We ran optB88-vdW//rev-vdW-DF2 on the reaction Cu(hfac)(cod)(g) + 1/2 SiH(CH3)3(g) → Cu(s) + 1/2 Si(CH3)3(OC(CF3)(CHC(CF3)(O)))(g) + 1/2 Hhfac(g) + cod(g) (Hhfac: hexafluoroacetylacetone (enol), cod: 1,5-cyclooctadiene, hfac: hexafluoroacetylacetonate) (remark: this method missed its lab check, putting depositions too far uphill) and found that its reaction energy without zero-point or thermal corrections is -0.22 eV, its reaction free energy at 200 °C with each gas at 1 bar is -0.68 eV, its reaction free energy at 300 °C with each gas at 1 bar is -0.77 eV and its reaction free energy at 400 °C with each gas at 1 bar is -0.87 eV. We ran r²SCAN+rVV10//rev-vdW-DF2 on the overall deposition reaction WOCl4(g) + 2 H2O(g) → W(s) + 3/2 O2(g) + 4 HCl(g) (remark: this method missed its lab check, putting depositions too far uphill) and found that its reaction energy without zero-point or thermal corrections is 8.66 eV, its reaction free energy at 200 °C with each gas at 1 bar is 6.71 eV, its reaction free energy at 300 °C with each gas at 1 bar is 6.38 eV and its reaction free energy at 400 °C with each gas at 1 bar is 6.05 eV. When the reaction Ru(EtCp)2(g) + Al(C2H5)3(g) → RuAl(s) + 7/2 CH3CCH(g) + 19/4 C2H4(g) is calculated with r²SCAN+rVV10//rev-vdW-DF2 (remark: this method missed its lab check, putting depositions too far uphill), the reaction energy without zero-point or thermal corrections is 8.88 eV, the reaction free energy at 200 °C with each gas at 1 bar is 3.35 eV, the reaction free energy at 300 °C with each gas at 1 bar is 2.31 eV and the reaction free energy at 400 °C with each gas at 1 bar is 1.29 eV. We ran RPBE//rev-vdW-DF2 on the reaction CoCp(CO)2(g) + 12 H2O(g) → Co(s) + 7 CO2(g) + 29/2 H2(g) (remark: this method missed its lab check, putting depositions too far uphill) and found that its reaction energy without zero-point or thermal corrections is 3.68 eV, its reaction free energy at 200 °C with each gas at 1 bar is -2.91 eV, its reaction free energy at 300 °C with each gas at 1 bar is -3.76 eV and its reaction free energy at 400 °C with each gas at 1 bar is -4.65 eV.